First-principles data

r2SCAN run on IrRu7 (space group No. 225), in the IrCo7 lattice finished: mean distance to the nearest neighbour = 2.535 Å, mean distance from the Ru site to its 12 nearest neighbours = 2.535 Å
optB88-vdW run on KCaBi (space group No. 129) finished: formation energy = -0.78 eV/atom